Simulation summary

| crystal | case | method | remark | C_Q (e²qQ/h) of ¹⁷O [MHz] |
|---|---|---|---|---|
| a-InGaZnO4 at a low density of 5.24 g/cm³ | O atom (bonded to 1 In and 2 Zn; to 1 In, 1 Ga and 2 Zn without the defect; 2.89 Å from the defect) at an O vacancy holding one H (charge +1; as H on metal; the missing O was bonded to 1 In, 2 Ga and 1 Zn; nearest metals Ga at 2.0 Å, Ga at 2.0 Å, Zn at 2.1 Å, In at 2.4 Å and Zn at 3.7 Å) | HSE06 on r2SCAN geometries | such values missed their lab check; a learned potential made the glass; the structure isn't a minimum in HSE06 | 3.15 |